Pd8In2S in P4/mmm by DFT-r2SCAN => ħω_p 3.02 eV, vF,rms 4.23 ×10⁵ m/s, bulk resistivity × electron mean free path 25.6 ×10⁻¹⁶ Ω m², minimum plasma frequency 2.74 eV, largest intraband plasma frequency 3.15 eV, figure of merit ρλ along the optimal transport axis 21.8 ×10⁻¹⁶ Ω m²